Task: estimate the r²SCAN result for cubic Ni2CuSe4 in Fd-3m, No. 227.
Answer: Curie temperature 296 K, mean field temperature 334 K, Curie Weiss temperature 334 K and magnon bandwidth 417 meV